[DFT (PBEsol)] ZnO [P63mc, no. 186], wurtzite structure, in tension along [2-1-13], other stresses relaxed (remark: not checked against measurements): engineering strain corresponding to the ideal tensile strength = 19.2 %
[RPBE] NbC [Fm-3m, no. 225], in tension along [111], other stresses relaxed (remark: not checked against measurements; in r2SCAN an instability sets in before the peak): engineering strain corresponding to the ideal tensile strength = 35 %
[DFT (PBEsol)] VN [Fm-3m, no. 225], in tension along [110], other stresses relaxed (remark: not checked against measurements; in r2SCAN the structure is unstable, or nearly so, even before it's strained; earlier instabilities weren't tested): engineering strain corresponding to the ideal tensile strength = 37.5 %
[RPBE] BN [P63mc, no. 186], wurtzite structure, in tension along [2-1-10], other stresses relaxed (remark: not checked against measurements; in r2SCAN an instability sets in before the peak): engineering strain corresponding to the ideal tensile strength = 22.5 %
[DFT (PBEsol)] SrF2 [Fm-3m], fluorite-type structure, in tension along [111], other stresses relaxed (remark: not checked against measurements): engineering strain corresponding to the ideal tensile strength = 15 %
[DFT (PBEsol)] TiAl [P4/mmm, no. 123], L10 structure, in tension along [100], other stresses relaxed (remark: not checked against measurements; in r2SCAN an instability sets in before the peak): engineering strain corresponding to the ideal tensile strength = 17.5 %
[DFT (r2SCAN)] Ti2AlC [P63/mmc], MAX-phase structure, in tension along [2-1-10], other stresses relaxed (remark: not checked against measurements): engineering strain corresponding to the ideal tensile strength = 20 %
[RPBE] HfC [Fm-3m], in tension along [111], other stresses relaxed (remark: not checked against measurements; in r2SCAN an instability sets in before the peak): engineering strain corresponding to the ideal tensile strength = 35 %